Computed values

the isolated neutral Cu–Kr diatomic system (in the lowest electronic state located) was studied in scalar-relativistic r2SCAN, where its highest occupied molecular orbital energy at a separation of 1.2 Å equals -3.44 eV, its highest occupied molecular orbital energy at a separation of 1.3 Å equals -3.53 eV, its highest occupied molecular orbital energy at a separation of 1.4 Å equals -3.58 eV, its highest occupied molecular orbital energy at a separation of 1.5 Å equals -3.62 eV, its highest occupied molecular orbital energy at a separation of 1.6 Å equals -3.66 eV and its highest occupied molecular orbital energy at a separation of 1.8 Å equals -3.77 eV.
a free-standing (111) slab of nonpolar orthorhombic (Pbcn) HfO₂ with 5 cation layers (indexed with a = 4.9 Å, b = 5.7 Å, c = 5.2 Å, no adsorbates) was studied in r2SCAN+rVV10 (remark: not checked against measurements), where its tensile (+) or compressive (−) surface stress along the cell's 7.15 Å axis equals 1.68 N/m, its τ⊥ (surface stress normal to the 7.15 Å cell edge, tension positive) equals 1.63 N/m and its magnitude of the surface shear stress along the 7.15 Å cell edge equals 0.56 N/m.
Within r²SCAN, an O atom (neighbours Ga at 1.92 Å (which has 5 O), Zn at 2.01 Å (4 O), In at 2.15 Å (6 O); 2.89 Å from the defect) at an O vacancy (charge +1; the missing O was bonded to 1 In, 1 Ga and 1 Zn; nearest metals In at 1.5 Å, Zn at 2.1 Å, Zn at 2.8 Å, Ga at 3.2 Å and Ga at 3.4 Å) in amorphous In-Ga-Zn-O (In:Ga:Zn = 4:2:3) (remark: not checked against measurements; a learned potential made the glass; this form is never the stable one in HSE06) is found to have a one-third of the trace of the ¹⁷O hyperfine tensor of -52.8 MHz, a smallest-magnitude ¹⁷O A-tensor principal component of -42.9 MHz, a principal ¹⁷O hyperfine coupling constant of intermediate magnitude of -43.2 MHz and a ¹⁷O hyperfine tensor eigenvalue of greatest magnitude of -72.4 MHz.
Within r2SCAN+rVV10, WF6 adsorbed on bare Co(0001) (coverage 1.19 per nm², intact) (remark: partly dissociated, with a bond stretched by over 18%) is found to have an E_def,surf of 0.42 eV, a deformation energy of the adsorbate of 5.07 eV, an interaction energy between the distorted adsorbate and distorted surface of -6.32 eV and a ΔEc,nl on adsorption (nonlocal dispersion term) of -0.61 eV.
Within PBEsol ΔSCF on r2SCAN+rVV10 geometries, a surface N atom (bonded to 2 H and Si, and to Ga of the adsorbate; donating an H bond to N; level with the adsorbate-free surface's top heavy atom) beside intact adsorbed GaEt3 on β-Si₃N₄(0001) surface with 6.0 NH₂ and 6.0 NH groups per nm² (at a coverage of 0.67/nm²) (remark: its lab check passed, but had no case like this) is found to have a N 1s core ionization energy (relative to the vacuum level of the surface with no adsorbate, calibrated using one experimental peak) of 402.46 eV and a ΔEB(N 1s) relative to the substrate line of 1.90 eV.
Within transition-state theory on ωB97M-V//r2SCAN+rVV10, HfCl4 adsorbed on a full inhibitor layer of CF3COOH (bound by CF3COOH + OH* → C2O2F3* + H2O; 3.4 per nm²), less one molecule per cell, on amorphous SiO2 with 4.1 OH per nm² (1.45 nm² cell) (remark: not checked against measurements; one patch of a glass that a learned potential made; the slab has a lower form; with estimated vibrations) is found to have an Arrhenius activation energy of molecular desorption at 250 °C of 1.05 eV, a log10[k_des,mol (s⁻¹)] at 150 °C of 5.2, a log10[k_des,mol (s⁻¹)] at 250 °C of 7.7 and a log10[k_des,mol (s⁻¹)] at 350 °C of 9.3.
deposition of molybdenum on Mo(110) by thermal ALD cycles of MoO₂(CH3COCHCOCH3)2/H₂O₂ (doses: 10 Pa for 2 s then 100 Pa for 10 s, with 5 s purges, acac: acetylacetonate) was studied in a mean-field microkinetic model on RPBE//rev-vdW-DF2 (worse than guessing on published processes) (remark: this model missed its lab check; the model has no sink for the precursor's carbon, so any that stays limits growth; saturation is unsure, as dense layers rebuild the surface; no growth of Mo, with solid Mo4O11 favoured; that may be false, as this functional puts deposition too far uphill), where its net Mo atom uptake per ALD cycle at 200 °C equals 0.00 atoms/nm², its net Mo atom uptake per ALD cycle at 300 °C equals 0.00 atoms/nm² and its net Mo atom uptake per ALD cycle at 400 °C equals 0.00 atoms/nm².
Within PBE0-D3(BJ)//ωB97X-D3(BJ), the gas-phase dissociative electron attachment e⁻ + nBuNH2 → NH2CH2CH2⁻ + C2H5 (parent molecule: butylamine) (remark: not checked against measurements) is found to have a 0 K thermochemical limit for the reaction of 3.47 eV.
Within r2SCAN+rVV10, a single Ru adatom on the W(110) surface whose outermost layer is one-quarter Ge (remark: this method missed its lab check on metal adatoms; the added element's arrangement is assumed) is found to have an adatom binding energy relative to the free atom (negative = bound) of -5.798 eV.
Within ωB97M-V/C-PCM//B3LYP-D4, Si-Si oxidation in the SiH₂(OH)-SiH₂F silicon cluster model by H₂O₂(aq) (3 more waters included explicitly, 1 mol dm⁻³ etchant, oxidation proceeds stepwise) (remark: this method missed its lab check) is found to have a free energy of the pre-reaction complex with respect to the isolated reactants at 25 °C of 16.1 kJ/mol, a Gibbs free energy of the intermediate (bond intact) relative to the separated reactants at 25 °C of 36.2 kJ/mol, a ΔG(TS2) vs. separated reactants (Si–O forming, Si–Si and O–O breaking, 2 H transfers, 25 °C) of 72.1 kJ/mol and a Gibbs free energy change from the separated reactants to the product complex at 25 °C of -560.2 kJ/mol.
a rutile TiO₂ supercell (8 formula units) with 1 Ba substituting for Ti and 2 F for O (stress-free Imm2 phase, lowest-energy configuration sampled, parent rutile axes ordered a ≤ b) was studied in PBEsol on r2SCAN+rVV10 geometries (remark: not checked against measurements; the rutile cell is partly reconstructed), where its average titanium Born charge along a equals 5.31 e, its bb component of the Born effective charge tensor averaged over Ti sites equals 5.31 e, its site-averaged BEC of Ti along c equals 5.86 e, its average barium Born charge along a equals 2.83 e, its bb component of the Born effective charge tensor averaged over Ba sites equals 2.83 e and its site-averaged BEC of Ba along c equals 2.83 e.
Within r²SCAN, a Zn atom (with a share of the trapped electrons; neighbours O at 1.88 and 2.03 Å; H at 1.76 Å; nearest metal In at 2.68 Å; 1.47 Å from the defect) at an O vacancy holding one H (charge -1; as H on metal; the missing O was bonded to 2 In and 2 Zn; nearest metals Zn at 1.5 Å, In at 2.1 Å, In at 2.2 Å, Zn at 2.4 Å and In at 3.4 Å) in amorphous In-Ga-Zn-O (In:Ga:Zn = 2:1:1) (remark: a learned potential made the glass; it may ionize in a larger cell; metals trap two of the electrons, and in HSE06 such forms are almost never as stable as charge +1) is found to have a s-electron gain inside the atomic sphere vs. the same atom with no defect of 0.08.